Within DFT (PBEsol), Sc₂In₂TeSe₃ (space group R3m) is found to have an enthalpy of mixing ΔH_mix from the R3m end members ScInTe₂ and ScInSe₂ of 1.742 meV per atom.